Crystal; Symmetry; Case; Method; Remark; Result
NiAgIn3; P3m1, trigonal; -; DFT-LDA; -; electronic DOS in a window of about ±0.2 eV centered on the Fermi energy 0.292 states/eV per atom
Li6CdBr8; Fm-3m, cubic; -; r2SCAN+D3(BJ); doubtful; hole conductivity effective mass (directional harmonic mean) 1.203 mₑ
(0001) β-germanium nitride surface; -; film thickness 4.6 Å; PBE+D3(BJ); doubtful: it includes the strain energy of another functional's geometry; surface energy σ 2.24 J/m2
ordered Si1.5Ge1.5N4; Pm, monoclinic; -; DFT (PBE); -; average volume per atom 11.6 Å³/atom